Simulation summary

At the HSE level, a defect pair of Zr incorporated on the Hf sublattice and interstitial O in monoclinic hafnium(IV) oxide (charge +1, spin 1/2, about C1 symmetry, nucleus: Hf with 8 O at 2.06 to 2.58 Å, 2.58 Å from the atom with the most spin) (remark: this charge is never the stable one) shows a Voronoi atomic spin population ρ of -0.004 electrons and an integrated d spin density inside the atomic PAW sphere of -0.003 electrons.
At the PBEsol on HSE06 geometries level, a defect pair of B incorporated on the Si sublattice and the Si vacancy in 3C-carborundum (3C polytype, charge -1, spin 1, about Cs symmetry, nucleus: Si with 4 C at 1.85 to 1.90 Å, 3.72 Å from the atom with the most spin, mean of 4 alike) (remark: the ground state is unsure; may be spin-contaminated) shows a Voronoi atomic spin population ρ of 0.011 electrons.